DFT results

transition state of the gas-phase ligand exchange Sc(Me-amd)Cp2 + SiH3N(CH3)2 → Sc(N(CH3)2)Cp2 + SiH3N(C(CH3)(NCH3))(CH3), singlet path, step 1 of 2; Me-amd: N,N'-dimethylacetamidinate by ωB97X-D3(BJ) -> Sc-N distance (bond that the reaction breaks) 2.19 Å, Sc-N Mayer bond order (bond that the reaction breaks) 0.90, Si-N distance (bond that the reaction breaks) 1.80 Å, Si-N Mayer bond order (bond that the reaction breaks) 0.85, Sc-N distance (bond that the reaction forms) 2.51 Å, Sc-N Mayer bond order (bond that the reaction forms) 0.25